First-principles data

ordered Ba0.75Ca0.25ZrO3 (P-42m) by rSCAN (remark: doubtful: it includes the strain energy of another functional's geometry) → energy of mixing from BaZrO3 and CaZrO3 in the I4/mcm structure 21.40 meV/atom